DFT results

With r²SCAN, we obtain for La3Zn4Sn4 (No. 12) a N(EF) including spin-orbit coupling of 0.30 per eV per atom.
Calculations on RbKHg2As2 (P-3m1) with r²SCAN+rVV10 yield a fraction of incident sunlight absorbed by an opaque specimen of 68 %, a VLT (10 nm film) of 49 %, a width of the photon-energy range with hyperbolic dispersion of 0.00 eV and an average imaginary part of the interband relative permittivity (800–2500 nm) of 7.7.
With r²SCAN, we obtain for Zr2Rh (Cmcm) an electronic DOS at the Fermi energy of 0.77 per eV per atom.
Calculations on CaAgGaF6 (P-31c) with r²SCAN yield an average volume per atom of 14.4 Å^3/atom.
With r²SCAN, we obtain for ZrWSi (No. 62) a Re(ε) at 633 nm of 5.5 and an imaginary permittivity ε″ at 633 nm of 22.
With r²SCAN, we obtain for Ti8Mo2Mn (C2/m) an average net Bader charge per Ti atom of 0.65 e, an average net Bader charge per Mo atom of -1.92 e and an average net Bader charge per Mn atom of -1.32 e.
Calculations on Ti2AgAu (P4mm) with r²SCAN yield an interband ε2 at 0.5 eV of 7.6, an interband ε2 at 0.75 eV of 22, an interband ε2 at 1 eV of 39, an interband ε2 at 1.25 eV of 28, an interband ε2 at 1.5 eV of 31 and an interband ε2 at 2 eV of 27.
Calculations on CaAu2Bi2 (No. 11) with r²SCAN+rVV10 yield a Ca 3d PDOS at EF (states/eV/Ca atom) of 0.11, an Au 5d PDOS at EF (states/eV/Au atom) of 0.046, a Bi 6s PDOS at EF (states/eV/Bi atom) of 0.025 and a Bi 6p PDOS at EF (states/eV/Bi atom) of 0.29.
Calculations on LiY2PtO6 (P21/c) with r²SCAN yield a conduction-band density-of-states effective mass of 8.1 m_0, a conduction-band effective DOS at 300 K of 5.8e+20 cm⁻³, an energy separation to the next conduction band of the same spin of 0.00 eV, a hole mass of 4.5 m_0, a hole DOS mass mdh of 8.5 m_0 and a 300 K effective density of valence-band states NV of 6.2e+20 cm⁻³.
Calculations on Sc3Mg2Cu (No. 123) with r²SCAN yield a width of the photon-energy range with hyperbolic dispersion of 0.00 eV and an average imaginary part of the interband relative permittivity (800–2500 nm) of 34.
Calculations on Sc3AsN (No. 63) with r²SCAN yield an average imaginary part of the interband relative permittivity (800–2500 nm) of 15.
Calculations on ZrSnSeS3 (No. 31) with r²SCAN+rVV10 yield a single-crystal elastic constant C11 of 136 GPa, a single-crystal elastic constant C12 of 29.1 GPa, a single-crystal elastic constant C13 of 10.3 GPa, a single-crystal elastic constant C22 of 103 GPa, a single-crystal elastic constant C23 of 11.8 GPa and a single-crystal elastic constant C33 of 30.6 GPa.
Calculations on Hf6NiAl2 (P-62m) with r²SCAN yield a bulk resistivity times mean free path along the axis where the product is largest of 42.1 ×10⁻¹⁶ Ω m².
Calculations on BaSrCa2Ni (No. 123) with r²SCAN yield a volume-specific absorption cross-section σ_abs/V of a small sphere in H₂O (400–700 nm) of 38 μm²/μm³ and a volume-specific absorption cross-section σ_abs/V of a small sphere in H₂O (700–1350 nm) of 8.5 μm²/μm³.
Calculations on CaAl7 (No. 225) with r²SCAN yield a Re(ε) at 633 nm of -38 and an imaginary permittivity ε″ at 633 nm of 34.
Calculations on Au4Ga2Bi3 (No. 12) with r²SCAN yield an average volume per atom of 22.6 Å^3/atom.
Calculations on Rb2CmNb2O7 (No. 63) with r²SCAN yield an absolute local spin moment on curium including SOC of 6.25 Bohr magnetons.
With r²SCAN, we obtain for ErPd2In (Fm-3m) a single-crystal elastic constant C11 of 156 GPa, a single-crystal elastic constant C12 of 102 GPa and a single-crystal elastic constant C44 of 49.1 GPa.
With r²SCAN+U, we obtain for NaBaPuCl6 (No. 163) a Ba quadrupolar coupling magnitude of 2.28 MHz, a frequency of the uppermost Ba NQR line of 1.14 MHz, a principal component of the electric field gradient at the chlorine site of 3.96 ×10²¹ V/m², an asymmetry parameter of the electric field gradient at Cl of 0.74, a Cl quadrupolar coupling magnitude of 7.82 MHz and a frequency of the uppermost Cl NQR line of 4.25 MHz.
Calculations on FeNiAs (No. 6) with r²SCAN yield a bulk resistivity times mean free path along the axis where the product is largest of 89.1 ×10⁻¹⁶ Ω m².
With r²SCAN, we obtain for Sr2PrSbO6 (No. 14) an average net Bader charge per Sr atom of 1.62 e, an average net Bader charge per Pr atom of 2.19 e, an average net Bader charge per Sb atom of 3.04 e and an average net Bader charge per O atom of -1.41 e.
Calculations on Sr3PdSn3 (No. 12) with r²SCAN yield an average net Bader charge per Sr atom of 1.35 e, an average net Bader charge per Pd atom of -1.03 e and an average net Bader charge per Sn atom of -1.00 e.
Calculations on V3Rh2 (No. 139) with r²SCAN (remark: metallic, and in good metals electrons carry most of the heat) yield a ratio of bulk to shear moduli (K/G) of 3.15, a speed of sound (longitudinal) of 5.83 km/s, a transverse acoustic velocity of 2.75 km/s, an average sound speed v_avg of 3.10 km/s, a θ_Debye of 387 K and a minimal lattice thermal conductivity (k_min) of 1.1 W/(m K).
Calculations on MgBeH4 (No. 141) with r²SCAN yield an effective mass of electrons of 0.45 m_0.
Calculations on Aurivillius-phase La2Bi2Ti3O12 with r²SCAN yield an E(VB) − E(VB−1) of 0.00 eV.
With r²SCAN+U+rVV10, we obtain for Ti7Br16 (No. 14) a 300 K effective density of valence-band states NV of 6.4e+20 cm⁻³, a splitting between the top valence band and the next same-spin band of 0.00 eV and an energy separation between the spin-up and spin-down valence-band maxima of 0.20 eV.
With r²SCAN, we obtain for Mg3Al (I4/mmm) an average net Bader charge per Mg atom of 1.22 e and an average net Bader charge per Al atom of -3.65 e.
Calculations on La2VZnN (No. 123) with r²SCAN yield an average net Bader charge per La atom of 1.27 e, an average net Bader charge per V atom of 0.40 e, an average net Bader charge per Zn atom of -1.13 e and an average net Bader charge per N atom of -1.81 e.
Calculations on Sr2Pd3AsP2 (No. 71) with r²SCAN yield an average volume per atom of 19.8 Å^3/atom.
With r²SCAN, we obtain for TiVMoGa (F-43m) a plasma frequency of 2.84 eV, a root-mean-square Fermi velocity of 3.34 ×10⁵ m/s, a ρ0 × λ of 21.4 ×10⁻¹⁶ Ω m² and a transport spin polarization Pt of 2 %.
With r²SCAN+rVV10, we obtain for CuP4S3I (No. 64) a principal component of the electric field gradient at the copper site of -1.00 ×10²¹ V/m², an asymmetry parameter of the electric field gradient at Cu of 0.98, a Cu quadrupolar coupling magnitude of 5.33 MHz, a frequency of the uppermost Cu NQR line of 3.06 MHz, a principal component of the electric field gradient at the iodine site of 21.9 ×10²¹ V/m² and an asymmetry parameter of the electric field gradient at I of 0.95.
Calculations on Zr6NiC4 (No. 63) with r²SCAN yield a shortest Zr–C distance of 2.26 Å and a shortest Zr–Ni distance of 2.53 Å.